monoclinic SnHfO<sub>4</sub> (P2/c) | DFT (r2SCAN) | E<sub>ST</sub> (hole): 0.69 eV | self-trapped hole (STH) level above E<sub>v</sub>: 1.89 eV
Mg2PN3 (Cmc21) | r²SCAN+rVV10 (remark: no self-trapped carrier was found) | E<sub>ST</sub> (hole): 0.00 eV
triclinic GaLi<sub>4</sub>F<sub>7</sub> (P-1) | r²SCAN+rVV10 | E<sub>ST</sub> (hole): 2.248 eV | self-trapped hole (STH) level above E<sub>v</sub>: 4.84 eV
rock-salt yttrium mononitride (Fm-3m) | r²SCAN+rVV10 (remark: no self-trapped carrier was found) | E<sub>ST</sub> (hole): 0.00 eV
triclinic WHfO<sub>4</sub> (P-1) | DFT (r2SCAN) | E<sub>ST</sub> (hole): 0.452 eV | self-trapped hole (STH) level above E<sub>v</sub>: 0.96 eV
BaY2S4 (Pnma) | DFT (r2SCAN) (remark: no self-trapped carrier was found) | E<sub>ST</sub> (hole): 0.00 eV
rhombohedral AlCdSbTe (R3m) | r²SCAN+rVV10 (remark: no self-trapped carrier was found) | E<sub>ST</sub> (hole): 0.00 eV
Sr2Cu2HfS5 (C2/m) | DFT (r2SCAN) (remark: no self-trapped carrier was found) | E<sub>ST</sub> (hole): 0.00 eV
orthorhombic PbCa<sub>3</sub>Se<sub>4</sub> (Pmmm) | DFT (r2SCAN) (remark: no self-trapped carrier was found) | E<sub>ST</sub> (hole): 0.00 eV
orthorhombic GaZnPS (Pmn2<sub>1</sub>) | DFT (r2SCAN) (remark: no self-trapped carrier was found) | E<sub>ST</sub> (hole): 0.00 eV
trigonal Pt<sub>3</sub>P<sub>2</sub>S<sub>8</sub> (P-3m1) | r²SCAN+rVV10 (remark: no self-trapped carrier was found) | E<sub>ST</sub> (hole): 0.00 eV
monoclinic ordered Cs<sub>0.5</sub>K<sub>0.5</sub>ClO<sub>4</sub> (P2<sub>1</sub>/m) | DFT (r2SCAN) | E<sub>ST</sub> (hole): 1.252 eV | self-trapped hole (STH) level above E<sub>v</sub>: 2.91 eV
orthorhombic ZnGeAsP (I2<sub>1</sub>2<sub>1</sub>2<sub>1</sub>) | DFT (r2SCAN) (remark: no self-trapped carrier was found) | E<sub>ST</sub> (hole): 0.00 eV
orthorhombic copper thiophosphate (Pmn2<sub>1</sub>) | DFT (r2SCAN) (remark: no self-trapped carrier was found) | E<sub>ST</sub> (hole): 0.00 eV
monoclinic NaGeTaO<sub>5</sub> (C2/c) | DFT (r2SCAN) | E<sub>ST</sub> (hole): 1.188 eV | self-trapped hole (STH) level above E<sub>v</sub>: 2.86 eV
alpha-TiY<sub>2</sub>O<sub>5</sub> | DFT (r2SCAN) | E<sub>ST</sub> (hole): 0.65 eV | self-trapped hole (STH) level above E<sub>v</sub>: 1.84 eV | depth of the self-trapped hole level on O: 1.84 eV
monoclinic BiNaO<sub>2</sub> (C2/c) | DFT (r2SCAN) (remark: no self-trapped carrier was found) | E<sub>ST</sub> (hole): 0.00 eV
tetragonal InKTe<sub>2</sub> (I4/mcm) | r²SCAN+rVV10 (remark: no self-trapped carrier was found) | E<sub>ST</sub> (hole): 0.00 eV
tetragonal ordered Mg<sub>0.25</sub>Cd<sub>0.25</sub>Zn<sub>0.5</sub>O (I-42m) | DFT (r2SCAN) (remark: no self-trapped carrier was found) | E<sub>ST</sub> (hole): 0.00 eV
tetragonal InRbTe<sub>2</sub> (I4/mcm) | DFT (r2SCAN) (remark: no self-trapped carrier was found) | E<sub>ST</sub> (hole): 0.00 eV
AgZn2AlSe4 (I-4) | DFT (r2SCAN) (remark: no self-trapped carrier was found) | E<sub>ST</sub> (hole): 0.00 eV
tetragonal ordered CdTe<sub>0.2</sub>S<sub>0.8</sub> (I-4) | r²SCAN+rVV10 (remark: no self-trapped carrier was found) | E<sub>ST</sub> (hole): 0.00 eV
C4N5S3 (P21/c) | r²SCAN+rVV10 (remark: no self-trapped carrier was found) | E<sub>ST</sub> (hole): 0.00 eV
rhombohedral AlZnAsTe (R3m) | r²SCAN+rVV10 (remark: no self-trapped carrier was found) | E<sub>ST</sub> (hole): 0.00 eV
YAlGeO5 (Pbam) | DFT (r2SCAN) | E<sub>ST</sub> (hole): 0.74 eV | self-trapped hole (STH) level above E<sub>v</sub>: 2.20 eV
trigonal AlBiTeO<sub>6</sub> (P-31c) | r²SCAN+rVV10 (remark: no self-trapped carrier was found) | E<sub>ST</sub> (hole): 0.00 eV
tetragonal GaBe<sub>2</sub>CuTe<sub>4</sub> (I-4) | r²SCAN+rVV10 (remark: no self-trapped carrier was found) | E<sub>ST</sub> (hole): 0.00 eV
In2S3 (I41/amd) | DFT (r2SCAN) | E<sub>ST</sub> (hole): 0.33 eV | self-trapped hole (STH) level above E<sub>v</sub>: 1.03 eV
rhombohedral lithium hexafluorogallate (R3) | r²SCAN+rVV10 | E<sub>ST</sub> (hole): 2.017 eV | self-trapped hole (STH) level above E<sub>v</sub>: 5.07 eV
monoclinic Be<sub>2</sub>ZnSe<sub>3</sub> (Cc) | r²SCAN+rVV10 (remark: no self-trapped carrier was found) | E<sub>ST</sub> (hole): 0.00 eV
NaNd(CO3)2 (Pmc21) | DFT (r2SCAN) | E<sub>ST</sub> (hole): 1.13 eV | self-trapped hole (STH) level above E<sub>v</sub>: 2.81 eV
ZnAlAsS (R3m) | r²SCAN+rVV10 (remark: no self-trapped carrier was found) | E<sub>ST</sub> (hole): 0.00 eV